DFT results

Q: What does SCAN give for PbSn₂Sr (P4/mmm) (remark: doubtful: it includes the strain energy of another functional's geometry)?
A: The energy relative to the composition-weighted average of SrPb₃ and SrSn₃ in their Pm3̄m forms is 7.948 meV per atom.

Task: estimate the MACE-MPA-0 (machine-learned potential) result for Pb₂SnSr (P4/mmm) (remark: doubtful: the cell and its end members may not have kept one structure).
Answer: energy relative to the composition-weighted average of SrPb₃ and SrSn₃ in their Pm3̄m forms 1.115 meV per atom